Calculated properties

When ZnRh2O4 (Fd-3m) is measured, the band gap is 2.1 eV (normal spinel, approximate value, ligand-field gap). Within evGW0 from r2SCAN, ZnRh2O4 spinel is found to have an evGW0 direct band gap of 2.56 eV.

Within HSE06, with r2SCAN's spin-orbit correction, Li2 Mo3 S4 (space group P1, no. 1) is found to have a calculated band gap E_g in the photovoltaic cell of 2.16 eV.